{"compound": "periclase (magnesium oxide)", "system": "F-on-O substitution, charge +1, atom: Mg with 5 O at 2.01 to 2.08 Å and 1 F at 2.21 Å, 2.2 Å from the defect", "method": "r²SCAN", "net Bader charge on Mg in the ground state [e]": 1.67, "Mg Bader charge variation ΔQ with respect to the perfect lattice [e]": 0.00}